Sc₃Y (Imm2, orthorhombic) by DFT (r2SCAN) => d ln M/d ln V 0.08, bulk modulus of elasticity 51.4 GPa
Fe₆VGe (P4/mmm, tetragonal) by DFT (r2SCAN) => d ln M/d ln V 1.23, bulk modulus of elasticity 134 GPa
GdCuSb2 (P4/nmm) by DFT (r2SCAN) => d ln M/d ln V 0.02, bulk modulus of elasticity 72.3 GPa
Fe2Sb (P4/nmm) by DFT (r2SCAN) => d ln M/d ln V 0.48, bulk modulus of elasticity 92.9 GPa
RhFeO₄ (P2₁/c, monoclinic) by r2SCAN+U => d ln M/d ln V 0.88, bulk modulus of elasticity 188 GPa
SnMnMg (P4/nmm, tetragonal) by DFT (r2SCAN) => d ln M/d ln V 0.48, bulk modulus of elasticity 54.1 GPa
Bi₂MnHo₆ (P6̄2m, hexagonal) by r2SCAN+rVV10 (remark: 4f moments left out) => d ln M/d ln V 0.71, bulk modulus of elasticity 58.9 GPa
Cu₂Gd₄O (I4/mmm, tetragonal) by DFT (r2SCAN) => d ln M/d ln V 0.14, bulk modulus of elasticity 72.7 GPa